When Nb2Ru (Fmmm) is calculated with LDA, the DOS within ~0.4 eV of EF is 0.919 states/eV per atom. When BeHgMgTe3 (Imm2, orthorhombic) is calculated with PBEsol, the formation energy is -0.38 eV per atom.